| compound | space group | functional | result |
|---|---|---|---|
| Ti-Pd compound TiPd3 | I4/mmm, tetragonal | GGA-PBEsol | density of states within about 0.2 eV of the Fermi level 0.541 states/eV per atom; mean Fermi velocity 3.458 10⁵ m/s |
| ZrWS2Te2 | P3m1 | r2SCAN+rVV10 | formation energy -0.81 eV per atom |